{"compound": "NbOClF", "space_group": "C2, #5", "method": "r2SCAN+rVV10", "magnetic moment [μB per atom]": 0.0}
{"compound": "Sm3NbO7", "space_group": "Amm2", "method": "DFT-r2SCAN", "remark": "4f moments left out", "magnetic moment [μB per atom]": 0.0}
{"compound": "Ag₄SeS", "space_group": "Amm2, #38", "method": "DFT-HSE06", "magnetic moment [μB per atom]": 0.0}
{"compound": "NaBeH₃", "space_group": "R3̄c, #167", "method": "DFT-HSE06", "magnetic moment [μB per atom]": 0.0}
{"compound": "Li₂CdSnTe₄", "space_group": "I4̄2m, #121", "method": "DFT-HSE06", "magnetic moment [μB per atom]": 0.0}
{"compound": "PtSiS", "space_group": "P2₁/c, #14", "method": "DFT-r2SCAN", "magnetic moment [μB per atom]": 0.0}
{"compound": "RbSeCN", "space_group": "Cm, #8", "method": "r2SCAN+rVV10", "magnetic moment [μB per atom]": 0.0}
{"compound": "HfAs₂Se₂", "space_group": "R3̄m, #166", "method": "r2SCAN+D4", "magnetic moment [μB per atom]": 0.0}
{"compound": "CsH", "space_group": "Cmcm, #63", "method": "DFT-r2SCAN", "magnetic moment [μB per atom]": 0.0}
{"compound": "Ba₃Cu₂Sc₂O₅S₂", "space_group": "I4/mmm, #139", "method": "DFT-r2SCAN", "magnetic moment [μB per atom]": 0.0}
{"compound": "NaSiO", "space_group": "P3̄m1, #164", "method": "DFT-r2SCAN", "magnetic moment [μB per atom]": 0.0}
{"compound": "Li3Rh", "space_group": "P-3m1", "method": "r2SCAN+D4", "magnetic moment [μB per atom]": 0.1}
{"compound": "Na₂ScInO₄", "space_group": "R3̄m, #166", "method": "r2SCAN+rVV10", "magnetic moment [μB per atom]": 0.0}
{"compound": "LiCu₂Si", "space_group": "Fm3̄m, #225", "method": "DFT-PBE", "magnetic moment [μB per atom]": 0.0}
{"compound": "Rb₂Ca₂W₃O₁₂", "space_group": "P2₁2₁2₁, #19", "method": "DFT-r2SCAN", "magnetic moment [μB per atom]": 0.0}
{"compound": "KBF4", "space_group": "I-42m", "method": "r2SCAN+rVV10", "magnetic moment [μB per atom]": 0.0}
{"compound": "SrIrH₇", "space_group": "P2₁2₁2₁, #19", "method": "r2SCAN+rVV10", "magnetic moment [μB per atom]": 0.0}
{"compound": "LiCuO", "space_group": "I4/mmm, #139", "method": "DFT-HSE06", "magnetic moment [μB per atom]": 0.0}
{"compound": "Mg₂SiC₂", "space_group": "I4̄2d, #122", "method": "DFT-r2SCAN", "magnetic moment [μB per atom]": 0.0}
{"compound": "WMoB₄", "space_group": "P6̄m2, #187", "method": "DFT-r2SCAN", "magnetic moment [μB per atom]": 0.0}
{"compound": "Rh3Tl2Pb", "space_group": "P6/mmm", "method": "DFT-PBEsol", "magnetic moment [μB per atom]": 0.0}
{"compound": "Y₂Ti₂O₇", "space_group": "P2₁, #4", "method": "DFT-r2SCAN", "magnetic moment [μB per atom]": 0.0}
{"compound": "CrSeBr", "space_group": "P4₂/mmc, #131", "method": "r2SCAN+rVV10", "magnetic moment [μB per atom]": 0.0}
{"compound": "SrPd₂H₅", "space_group": "I4/mmm, #139", "method": "DFT-r2SCAN", "magnetic moment [μB per atom]": 0.0}